Calculated properties

At the BEEF-vdW on rescaled rev-vdW-DF2 geometries level, Si in place of one N atom 0.8 Å below the N-terminated ε-TaN(10-11) surface (Si relaxes off the site) (remark: the same calculation in rev-vdW-DF2 missed its lab check on pure metals) shows a substitution energy (Si taken from solid Si, N returned to gaseous NH3 minus 3/2 H2) of 1.40 eV and an energy of the impurity at this site relative to the same kind of site 4.8 Å deep (negative means more stable here) of -3.91 eV.
According to rev-vdW-DF2, the Ru_Ni defect at a site 1.7 Å under the (100) surface of ferromagnetically ordered Ni (remark: this method missed its lab check on pure metals) has a substitution energy of Ru for Ni relative to solid Ru and ferromagnetic bulk Ni of 0.44 eV and an energy of the impurity at this site relative to the same kind of site 5.2 Å deep (negative means more stable here) of -0.05 eV.
According to RPBE on r2SCAN geometries, Sb_Ta substitutional defect in amorphous TaN (mean value over the sites sampled) (remark: not checked against measurements; a learned potential made the glass) has a site-substitution energy against elemental bulk Sb and Ta of 3.90 eV.
According to rev-vdW-DF2, the Sb_Si defect in the first atomic layer of Si-terminated t-WSi2(112) (remark: this method missed its lab check on pure metals) has an E_subst for Sb replacing Si, with μ(Sb) = E(SbH3, gas) − (3/2)E(H2, gas) and μ(Si) = E(solid Si) per atom of -2.22 eV and an energy of the impurity at this site relative to the same kind of site 4.4 Å deep (negative means more stable here) of -2.75 eV.
At the RPBE on rescaled rev-vdW-DF2 geometries level, Ir_Co in CoSi2(111) (Si-terminated, site depth 0.7 Å) (remark: the same calculation in rev-vdW-DF2 missed its lab check on pure metals; the thin clean slab is slightly more stable with its upper planes slid) shows a substitution energy of Ir for Co relative to solid Ir and ferromagnetic bulk Co of -0.34 eV and an energy of the impurity at this site relative to the same kind of site 3.8 Å deep (negative means more stable here) of -0.34 eV.
According to rev-vdW-DF2, substitutional P on one Si site 5.3 Å below the Si-terminated ZrSi2(021) surface (axes c < a < b) (remark: this method missed its lab check on pure metals) has an E_subst for P replacing Si, with μ(P) = E(PH3, gas) − (3/2)E(H2, gas) and μ(Si) = E(solid Si) per atom of -0.62 eV.
At the BEEF-vdW on rescaled rev-vdW-DF2 geometries level, platinum replacing one silicon atom 4.6 Å beneath the C54-phase TiSi2(131) surface terminated by silicon and titanium (lattice constants ordered a < b < c) (remark: the same calculation in rev-vdW-DF2 missed its lab check on pure metals) shows a reaction energy ΔE for host + Pt(s) → Pt-substituted host + Si(s) of 0.88 eV.
At the PBEsol on r2SCAN geometries level, Rh_Ta substitutional defect in amorphous Ir45Ta55 (mean value over the sites sampled) (remark: not checked against measurements; a learned potential made the glass; only 2 sites gave a value) shows a site-substitution energy against elemental bulk Rh and Ta of -0.42 eV.
At the rev-vdW-DF2 level, Ag occupying a single Al vacancy 5.5 Å below the γ-TiAl(110) surface with Al termination (orientation given in four-atom-cell notation) (remark: this method missed its lab check on pure metals) shows a reaction energy ΔE for host + Ag(s) → Ag-substituted host + Al(s) of 0.87 eV.
At the RPBE on rescaled rev-vdW-DF2 geometries level, Sn in place of one Mo atom 4.4 Å below the Mo(110) surface (remark: the same calculation in rev-vdW-DF2 missed its lab check on pure metals) shows an energy to substitute tin for molybdenum, with solid α-tin and solid molybdenum as reservoirs of 0.76 eV.
According to rev-vdW-DF2, Rh(111) with one Rh atom 2.2 Å below the surface replaced by I (remark: this method missed its lab check on pure metals) has an E_sub (I from HI(g) − ½H2(g), Rh to Rh(s)) of 2.09 eV and an energy of the impurity at this site relative to the same kind of site 4.3 Å deep (negative means more stable here) of -0.15 eV.
According to PBEsol on r2SCAN geometries, Au on Ta's site in amorphous Cu50Ta50 (mean over sites) (remark: not checked against measurements; a learned potential made the glass; only 2 sites gave a value) has a site-substitution energy against elemental bulk Au and Ta of -0.03 eV.
According to BEEF-vdW on rescaled rev-vdW-DF2 geometries, the As_Ir substitutional defect in the outermost plane of the stepped Ir(211) facet (remark: the same calculation in rev-vdW-DF2 missed its lab check on pure metals) has an E_subst for As replacing Ir, with μ(As) = E(AsH3, gas) − (3/2)E(H2, gas) and μ(Ir) = E(solid Ir) per atom of -2.42 eV and an energy of the impurity at this site relative to the same kind of site 4.6 Å deep (negative means more stable here) of -3.22 eV.
According to BEEF-vdW on rescaled rev-vdW-DF2 geometries, Cu(110) with one Cu atom 1.2 Å below the surface replaced by Ti (remark: the same calculation in rev-vdW-DF2 missed its lab check on pure metals) has a reaction energy ΔE for host + Ti(s) → Ti-substituted host + Cu(s) of 0.28 eV and an energy of the impurity at this site relative to the same kind of site 3.7 Å deep (negative means more stable here) of -0.02 eV.
According to r2SCAN+rVV10 on rescaled rev-vdW-DF2 geometries, F in place of one Si atom 0.5 Å below the Si-terminated tetragonal MoSi2(112) surface (F relaxes off the site) (remark: the same calculation in rev-vdW-DF2 missed its lab check on pure metals; metastable, as a structure with a displaced host atom lies lower) has an E_sub (F from HF(g) − ½H2(g), Si to Si(s)) of -0.24 eV and an energy of the impurity at this site relative to the same kind of site 4.4 Å deep (negative means more stable here) of -3.71 eV.
At the DFT (r2SCAN) level, Cu on Ta's site in amorphous Ru37Ta37N26 (mean over sites) (remark: not checked against measurements; a learned potential made the glass; only 2 sites gave a value) shows a site-substitution energy against elemental bulk Cu and Ta of 2.28 eV.
According to rev-vdW-DF2, the NiSi(111) slab with one F atom substituted at the Ni site 0.5 Å below its Ni/Si-terminated surface (shortest axis b, longest axis c, fluorine relaxes out of the lattice site) (remark: this method missed its lab check on pure metals; a host atom moved far off its site; metastable, as the impurity lies lower away from the site) has a formation energy of substitutional F on the Ni site, with μ_F from gas-phase HF − ½ H2 and μ_Ni from ferromagnetic bulk Ni of 0.27 eV and an energy of the impurity at this site relative to the same kind of site 4.0 Å deep (negative means more stable here) of -2.78 eV.
At the BEEF-vdW on rescaled rev-vdW-DF2 geometries level, the Al-terminated RuAl(100) slab with one C atom substituted for Al in its uppermost atomic plane (C shifts off the site during geometry optimization) (remark: the same calculation in rev-vdW-DF2 missed its lab check on pure metals) shows a formation energy of substitutional C at the Al site with respect to CH4(g) − 2 H2(g) and Al(s) of 2.89 eV and an energy of the impurity at this site relative to the same kind of site 5.8 Å deep (negative means more stable here) of -2.11 eV.
At the rev-vdW-DF2 level, F in place of one Ru atom 2.1 Å below the Ru(0001) surface (remark: this method missed its lab check on pure metals) shows an E_sub (F from HF(g) − ½H2(g), Ru to Ru(s)) of 4.39 eV and an energy of the impurity at this site relative to the same kind of site 4.2 Å deep (negative means more stable here) of 0.03 eV.
According to RPBE on rescaled rev-vdW-DF2 geometries, W(100) with one W atom 1.5 Å below the surface replaced by Zn (remark: the same calculation in rev-vdW-DF2 missed its lab check on pure metals) has a reaction energy ΔE for host + Zn(s) → Zn-substituted host + W(s) of 1.33 eV and an energy of the impurity at this site relative to the same kind of site 4.6 Å deep (negative means more stable here) of -0.12 eV.
At the RPBE on rescaled rev-vdW-DF2 geometries level, Pt_Ir in IrSi(011) (Si-terminated, site depth 0.6 Å) (axis convention b < a < c) (remark: the same calculation in rev-vdW-DF2 missed its lab check on pure metals) shows a reaction energy ΔE for host + Pt(s) → Pt-substituted host + Ir(s) of -0.41 eV and an energy of the impurity at this site relative to the same kind of site 3.5 Å deep (negative means more stable here) of -0.13 eV.
At the BEEF-vdW on rescaled rev-vdW-DF2 geometries level, Al in place of one Pd atom 2.3 Å below the Pd(111) surface (remark: the same calculation in rev-vdW-DF2 missed its lab check on pure metals) shows a reaction energy ΔE for host + Al(s) → Al-substituted host + Pd(s) of -2.85 eV and an energy of the impurity at this site relative to the same kind of site 4.5 Å deep (negative means more stable here) of -0.12 eV.
At the r2SCAN+rVV10 on rescaled rev-vdW-DF2 geometries level, As in place of one Si atom in the top plane of the Si-terminated NiSi2(111) surface (remark: the same calculation in rev-vdW-DF2 missed its lab check on pure metals) shows an E_subst for As replacing Si, with μ(As) = E(AsH3, gas) − (3/2)E(H2, gas) and μ(Si) = E(solid Si) per atom of -0.94 eV and an energy of the impurity at this site relative to the same kind of site 4.6 Å deep (negative means more stable here) of -1.38 eV.
According to BEEF-vdW on rescaled rev-vdW-DF2 geometries, the Si-terminated TaSi2(10-12) slab with one N atom substituted for Si in its uppermost atomic plane (N shifts off the site during geometry optimization) (remark: the same calculation in rev-vdW-DF2 missed its lab check on pure metals) has an E_subst for N replacing Si, with μ(N) = E(NH3, gas) − (3/2)E(H2, gas) and μ(Si) = E(solid Si) per atom of 1.23 eV and an energy of the impurity at this site relative to the same kind of site 4.2 Å deep (negative means more stable here) of -1.98 eV.
According to RPBE on rescaled rev-vdW-DF2 geometries, the Si-terminated PtSi(011) slab with one Cl atom substituted for Si in its uppermost atomic plane (shortest axis b, longest axis c, chlorine relaxes out of the lattice site) (remark: the same calculation in rev-vdW-DF2 missed its lab check on pure metals; metastable, as the impurity lies lower away from the site) has an E_sub (Cl from HCl(g) − ½H2(g), Si to Si(s)) of 0.24 eV and an energy of the impurity at this site relative to the same kind of site 5.1 Å deep (negative means more stable here) of -3.24 eV.
According to rev-vdW-DF2, the NiAl(110) slab with one Ta atom substituted at the Al site 2.1 Å below its Al/Ni-terminated surface (remark: this method missed its lab check on pure metals) has a reaction energy ΔE for host + Ta(s) → Ta-substituted host + Al(s) of 1.02 eV and an energy of the impurity at this site relative to the same kind of site 4.2 Å deep (negative means more stable here) of -0.32 eV.
At the rev-vdW-DF2 level, Ag_Sc in Al3Sc(111) (Al/Sc-terminated, site depth 0.2 Å) (remark: this method missed its lab check on pure metals) shows a reaction energy ΔE for host + Ag(s) → Ag-substituted host + Sc(s) of 1.75 eV and an energy of the impurity at this site relative to the same kind of site 4.9 Å deep (negative means more stable here) of -0.96 eV.
According to BEEF-vdW on rescaled rev-vdW-DF2 geometries, substitutional Mo on the Si site 3.5 Å below the Ni-terminated δ-Ni2Si(100) surface (axis convention b < a < c) (remark: the same calculation in rev-vdW-DF2 missed its lab check on pure metals; the clean slab may be magnetic; metastable, as a structure with a displaced host atom lies lower) has a reaction energy ΔE for host + Mo(s) → Mo-substituted host + Si(s) of 2.75 eV.
At the rev-vdW-DF2 level, Al(111) with one Al atom 4.7 Å below the surface replaced by Cu (remark: this method missed its lab check on pure metals) shows a reaction energy ΔE for host + Cu(s) → Cu-substituted host + Al(s) of -0.07 eV.
According to r2SCAN+rVV10 on rescaled rev-vdW-DF2 geometries, Ni in place of one Si atom 4.2 Å below the Ru/Si-terminated CsCl-type RuSi(110) surface (remark: the same calculation in rev-vdW-DF2 missed its lab check on pure metals) has a substitutional defect formation energy E_f (μ_Ni from ferromagnetic bulk Ni, μ_Si from bulk Si) of 1.47 eV.
According to rev-vdW-DF2, the CoSi(100) slab with one Mg atom substituted at the Co site 0.9 Å below its Co/Si-terminated surface (Mg shifts off the site during geometry optimization) (remark: this method missed its lab check on pure metals; the clean slab may be magnetic) has a substitution energy of Mg for Co relative to solid Mg and ferromagnetic bulk Co of 0.54 eV.
At the BEEF-vdW on rescaled rev-vdW-DF2 geometries level, I in place of one N atom in the top plane of the TiN(100) surface (I relaxes off the site) (remark: the same calculation in rev-vdW-DF2 missed its lab check on pure metals; run without spin, though it may be magnetic) shows a substitution energy (I taken from gaseous HI minus ½ H2, N returned to gaseous NH3 minus 3/2 H2) of -0.59 eV.